First-principles data

LaAcO2Te (P4/mmm, No. 123), temperature: 300 by DFT-r2SCAN => fractional four-phonon contribution to the inverse lifetime of heat-carrying phonons at 300 K from Boltzmann transport theory at the r2SCAN level 11 %, thermal-conductivity-weighted median phonon mean free path at 300 K from r2SCAN BTE calculations 23.0 nm
Cs2U2O7 (C2/m, No. 12), temperature: 300 by DFT-r2SCAN => fractional four-phonon contribution to the inverse lifetime of heat-carrying phonons at 300 K from Boltzmann transport theory at the r2SCAN level 22 %, thermal-conductivity-weighted median phonon mean free path at 300 K from r2SCAN BTE calculations 2.8 nm
Rb2UO4 (I4/mmm, No. 139), temperature: 300 by DFT-r2SCAN => fractional four-phonon contribution to the inverse lifetime of heat-carrying phonons at 300 K from Boltzmann transport theory at the r2SCAN level 15 %, thermal-conductivity-weighted median phonon mean free path at 300 K from r2SCAN BTE calculations 9.6 nm
BePdS2 (P-4m2, No. 115), temperature: 300 by DFT-r2SCAN => fractional four-phonon contribution to the inverse lifetime of heat-carrying phonons at 300 K from Boltzmann transport theory at the r2SCAN level 6 %, thermal-conductivity-weighted median phonon mean free path at 300 K from r2SCAN BTE calculations 111.5 nm
UO3 (P-3m1, No. 164), temperature: 300 by r2SCAN+rVV10 => fractional four-phonon contribution to the inverse lifetime of heat-carrying phonons at 300 K from Boltzmann transport theory at the r2SCAN level 7 %, thermal-conductivity-weighted median phonon mean free path at 300 K from r2SCAN BTE calculations 23.9 nm
chalcopyrite AgAlTe2, temperature: 300 by DFT-r2SCAN => fractional four-phonon contribution to the inverse lifetime of heat-carrying phonons at 300 K from Boltzmann transport theory at the r2SCAN level 24 %, thermal-conductivity-weighted median phonon mean free path at 300 K from r2SCAN BTE calculations 66.0 nm
ThAgAsO (P4/nmm, No. 129), temperature: 300 by DFT-r2SCAN => fractional four-phonon contribution to the inverse lifetime of heat-carrying phonons at 300 K from Boltzmann transport theory at the r2SCAN level 11 %, thermal-conductivity-weighted median phonon mean free path at 300 K from r2SCAN BTE calculations 10.5 nm
Pb2LuSbO6 (C2/c, No. 15), temperature: 300 by DFT-r2SCAN => fractional four-phonon contribution to the inverse lifetime of heat-carrying phonons at 300 K from Boltzmann transport theory at the r2SCAN level 16 %, thermal-conductivity-weighted median phonon mean free path at 300 K from r2SCAN BTE calculations 8.5 nm
LiTcN2 (P63/mmc), temperature: 300 by DFT-r2SCAN => fractional four-phonon contribution to the inverse lifetime of heat-carrying phonons at 300 K from Boltzmann transport theory at the r2SCAN level 9 %, thermal-conductivity-weighted median phonon mean free path at 300 K from r2SCAN BTE calculations 50.5 nm
P2S (Imm2, No. 44), temperature: 300 by DFT-r2SCAN => fractional four-phonon contribution to the inverse lifetime of heat-carrying phonons at 300 K from Boltzmann transport theory at the r2SCAN level 10 %, thermal-conductivity-weighted median phonon mean free path at 300 K from r2SCAN BTE calculations 40.8 nm
CuGaGe2P4 (I-4, No. 82), temperature: 300 by DFT-r2SCAN => fractional four-phonon contribution to the inverse lifetime of heat-carrying phonons at 300 K from Boltzmann transport theory at the r2SCAN level 10 %, thermal-conductivity-weighted median phonon mean free path at 300 K from r2SCAN BTE calculations 393.5 nm
TaOI2 (C2/m, No. 12), temperature: 300 by r2SCAN+rVV10 => fractional four-phonon contribution to the inverse lifetime of heat-carrying phonons at 300 K from Boltzmann transport theory at the r2SCAN level 11 %, thermal-conductivity-weighted median phonon mean free path at 300 K from r2SCAN BTE calculations 37.5 nm